DFT results

monoclinic MnIrO$_{4}$ in P2/m, biaxial ε$_{∥}$ = -1%, (100) plane by r²SCAN+rVV10 (remark: doubtful) → average volume per atom 11 A^3/atom
tetragonal Ti$_{2}$Ni$_{2}$In in P4/mbm by OFR2 → average volume per atom 15 A^3/atom
rhombohedral Zr$_{2}$Ru$_{3}$Ni in R-3m by rVV10 → average volume per atom 16 A^3/atom
tetragonal Nb$_{2}$Co$_{3}$Al in P4/mmm by DFT-r2SCAN → average volume per atom 13 A^3/atom
triclinic C$_{18}$H$_{10}$F$_{2}$N$_{2}$S$_{4}$ in P-1 by rVV10 → average volume per atom 11 A^3/atom
tetragonal Cs$_{2}$ZrClBr$_{5}$ in I4mm by PET-MAD-S 1.6 (machine-learned potential) → average volume per atom 36 A^3/atom
Ta3GaC2 in P63/mmc by DFT-r2SCAN → average volume per atom 13 A^3/atom
SrCaMgAl7 in P-4m2, at 2 GPa by PET-OMat-S (machine-learned potential) → average volume per atom 22 A^3/atom